revTPSS run on PbSbO2I (Cmcm), (100) face, 11.5 Å thick layer finished: valence band maximum below the vacuum level = 6.09 eV
DFT (PBEsol) run on In2GaAl2As5 (I-4m2), neutral missing As atom (V_{As}) (next to 2 Ga and 2 In), calculated in a cell of 50 atoms (remark: doubtful) finished: net μ_spin per cell = 0.448 μB, maximum local spin moment = 0.040 μB
r2SCAN meta-GGA run on Ti3MoCo2Si3 (Amm2), (010) surface, 5.4 Å film finished: calculated E_g = 0.00 eV
BEEF-vdW run on Ti12AgZn3 (P4/mmm) finished: D(E) averaged from about 0.4 eV below to about 0.4 eV above E_F = 1.363 states/eV per atom
DFT-LDA run on In3WO3F3 (R3) finished: V/N = 16.0 Å^3/atom
DFT (PBEsol) run on KNa2Sb, (110) slab, approx. thickness 8 Å, Li instead of the outermost Na finished: valence band maximum below the vacuum level = 3.44 eV
HISS run on Sr2MgSb2 (Cmc21), (100) surface, 4.7 Å film finished: calculated minimum direct band gap = 1.107 eV
HSE06 hybrid DFT run on Zr2AlSi2 (Immm) finished: calculated E_g = 0.00 eV
r2SCAN meta-GGA run on PdSnS (Pca21) finished: bulk modulus B = 104 GPa
r2SCAN meta-GGA run on LiLa2NbO6 (P21/c) finished: E_f = -3.32 eV/atom
HSE06+BSE run on InGaSSe (P3m1), 2D sheet, layer number N = 1 finished: binding energy of the lowest zero-momentum exciton = 0.560 eV, energy of the lowest optically active exciton = 1.733 eV
r2SCAN meta-GGA run on Ba2Cu2SSe2 (P-1) finished: V/N = 24.5 Å^3/atom